{"formula": "Ga vacancy with 2 added H near the amorphous Al2O3/amorphous InGaZnO4 interface", "case": "within non-crystalline InGaZnO4, 2.2 Å from interface no. 1", "xc": "HISS", "remark": "one site in one model; a metastable level in HSE06; the glass itself may hold the carrier; includes a wider rearrangement of the stack; the same calculation in HSE06 missed its lab check", "transition level above valence band of amorphous InGaZnO4 (+1/0) [eV]": 2.88}
{"formula": "otherwise bare AlSb(110)", "case": "reaction Cl* + H* → HCl(g) (recombinative desorption) at two bonded surface atoms (Al-Cl and Sb-H), 1.61 nm² simulation cell", "xc": "rev-vdW-DF2//r2SCAN+rVV10", "remark": "r2SCAN+rVV10 missed its lab check on barriers", "activation barrier [eV]": 1.34, "reverse barrier (from the adsorbed products) [eV]": 0.14, "overall barrier (largest rise from any state to a later one, desorption included) [eV]": 1.51}